First-principles data

HSE06 predicts that a neutral Nb-on-Ru antisite in Nb6RuIn in Pm-3 (32-atom cell) has a D(E) averaged from about 0.4 eV below to about 0.4 eV above E_F of 0.552 states/eV per atom.
r2SCAN gives Re substituting for Si in TaSi2 in P3112 (1 in 18) a D(E) averaged from about 0.4 eV below to about 0.4 eV above E_F of 0.339 states/eV per atom.
r2SCAN+SOC gives hafnium digermanide in P3212 a D(E) averaged from about 0.4 eV below to about 0.4 eV above E_F of 0.341 states/eV per atom.
PBEsol gives a neutral Nb-on-Pt antisite defect (NbPt) in NbCo2Pt in P4/mmm (supercell size: 32 atoms) a D(E) averaged from about 0.4 eV below to about 0.4 eV above E_F of 0.771 states/eV per atom, a spin polarization around the Fermi energy of -8.60 %, a total magnetization of the cell of 3.551 Bohr magnetons and a highest spin magnetic moment among all atomic sites of 0.314 Bohr magnetons.
vdW-DF2 predicts that Sn at the Ga position (SnGa) (site 3 of 3) in Y4ZnGa3 in Pmm2 (1/12 substitution) has a D(E) averaged from about 0.4 eV below to about 0.4 eV above E_F of 0.981 states/eV per atom.
r2SCAN predicts that BaPd4BiP2 in P4/mmm has a D(E) averaged from about 0.4 eV below to about 0.4 eV above E_F of 0.588 states/eV per atom.
TPSS gives Mg7In in P-6m2 a D(E) averaged from about 0.4 eV below to about 0.4 eV above E_F of 0.417 states/eV per atom.
mBEEF predicts that Ag4BiSb in F-43m (remark: doubtful) has a D(E) averaged from about 0.4 eV below to about 0.4 eV above E_F of 0.399 states/eV per atom.
r2SCAN+D3(BJ) gives a neutral Cu-site vacancy (VCu) (site 2 of 2) in Ti4AgCu3Al4 in Amm2 (supercell size: 36 atoms) a D(E) averaged from about 0.4 eV below to about 0.4 eV above E_F of 0.529 states/eV per atom, a spin polarization around the Fermi energy of -2.18 %, a total magnetization of the cell of 15.57 Bohr magnetons and a highest spin magnetic moment among all atomic sites of 1.204 Bohr magnetons.
HSE06 gives Ni substituting for Co in Ta2Co in I4/mcm (1 in 8) a D(E) averaged from about 0.4 eV below to about 0.4 eV above E_F of 0.651 states/eV per atom.
HSE06 gives Sn substituting for As in BaCu4As2 in R-3m (1 in 8) a D(E) averaged from about 0.4 eV below to about 0.4 eV above E_F of 0.164 states/eV per atom.
PBEsol gives In3AgGa4S8 in P4/m a D(E) averaged from about 0.4 eV below to about 0.4 eV above E_F of 0.083 states/eV per atom and a mixing energy relative to InGaS2 and AgGaS2 in the I4/mcm structure of 17.31 meV atom⁻¹.
MS-B86bl predicts that a neutral Mg-site vacancy (VMg) (next to 7 Ag and 1 Au) in Mg3AuAg2 in P-3m1 (supercell size: 36 atoms) has a D(E) averaged from about 0.4 eV below to about 0.4 eV above E_F of 0.276 states/eV per atom.
r2SCAN gives Hf6PdRhCo2Cu2Al6 in P-6 (remark: doubtful: the average over energy may be far from the value at the Fermi level itself, and can even change the other way) a D(E) averaged from about 0.4 eV below to about 0.4 eV above E_F of 0.363 states/eV per atom.
r2SCAN predicts that Cu substituting for Au (5-fold site) in Sr2Au3AgGa4 in C222 (1 in 9) has a D(E) averaged from about 0.4 eV below to about 0.4 eV above E_F of 0.429 states/eV per atom.
LDA predicts that Mg2ScCu in P4mm has a D(E) averaged from about 0.4 eV below to about 0.4 eV above E_F of 0.694 states/eV per atom.
HISS predicts that Sn at the Mg position (SnMg) (13-fold site) in Mg4CuIn in C2/c (1/16 substitution) has a D(E) averaged from about 0.4 eV below to about 0.4 eV above E_F of 0.319 states/eV per atom.
r2SCAN gives a neutral Ba-on-Sr antisite defect (BaSr) in Ba2SrCa in P4mm (supercell size: 32 atoms) a D(E) averaged from about 0.4 eV below to about 0.4 eV above E_F of 1.337 states/eV per atom.
r2SCAN+rVV10 gives Si at the Ga position (SiGa) (4-fold site) in SrFeGa4 in Pmma (1/16 substitution) a D(E) averaged from about 0.4 eV below to about 0.4 eV above E_F of 0.393 states/eV per atom, a spin polarization around the Fermi energy of -33.95 % and a highest spin magnetic moment among all atomic sites of 2.002 Bohr magnetons.
r2SCAN+SOC gives YMo2Si2C in P4/mmm a D(E) averaged from about 0.4 eV below to about 0.4 eV above E_F of 0.492 states/eV per atom.
PBEsol gives a neutral La vacancy (site 4 of 4) in MgLa9Sn2 in P4/mmm (24-atom cell) a D(E) averaged from about 0.4 eV below to about 0.4 eV above E_F of 1.261 states/eV per atom.
HISS gives Cl at the S position (ClS) (2-fold site) in InAlS2 in C2/m (1/16 substitution) a D(E) averaged from about 0.4 eV below to about 0.4 eV above E_F of 0.048 states/eV per atom.
r2SCAN gives BaAu3Tl3 in Pmmn a D(E) averaged from about 0.4 eV below to about 0.4 eV above E_F of 0.396 states/eV per atom.
r2SCAN+SOC predicts that a neutral Ti-on-Al antisite defect (TiAl) in LaTiAlGe2 in I-4m2 (supercell size: 25 atoms) has a D(E) averaged from about 0.4 eV below to about 0.4 eV above E_F of 0.696 states/eV per atom.
PBEsol predicts that Ti3Cr5 in Im-3m has a D(E) averaged from about 0.4 eV below to about 0.4 eV above E_F of 1.408 states/eV per atom, a spin polarization around the Fermi energy of -15.29 % and a highest spin magnetic moment among all atomic sites of 0.600 Bohr magnetons.
r2SCAN predicts that a neutral Zn-site vacancy (VZn) in SrAuZn2Ga in I4mm (supercell size: 25 atoms) has a D(E) averaged from about 0.4 eV below to about 0.4 eV above E_F of 0.450 states/eV per atom.
SG4 predicts that Co6Hf2ZrSi6 in C2/m has a D(E) averaged from about 0.4 eV below to about 0.4 eV above E_F of 0.568 states/eV per atom.
r2SCAN+SOC gives a neutral H interstitial in BaPdN in P42/mmc (24-atom cell) a D(E) averaged from about 0.4 eV below to about 0.4 eV above E_F of 0.437 states/eV per atom.
vdW-DF3-opt1 predicts that Ag2AuNTe4 in P-421m has a D(E) averaged from about 0.4 eV below to about 0.4 eV above E_F of 0.522 states/eV per atom.
r2SCAN predicts that Mo at the Cr position (MoCr) in Ti2CrPt9 in P4/mmm (1/4 substitution) has a D(E) averaged from about 0.4 eV below to about 0.4 eV above E_F of 0.620 states/eV per atom, a spin polarization around the Fermi energy of 35.61 % and a highest spin magnetic moment among all atomic sites of 3.649 Bohr magnetons.
r2SCAN+SOC predicts that La2Rh4AgAs3 in C222 has a D(E) averaged from about 0.4 eV below to about 0.4 eV above E_F of 0.517 states/eV per atom.
r2SCAN+rVV10 gives a neutral Sb-site vacancy (VSb) (site 3 of 4) in La4Ni3Sb8 in P-4m2 (supercell size: 30 atoms) a D(E) averaged from about 0.4 eV below to about 0.4 eV above E_F of 0.638 states/eV per atom.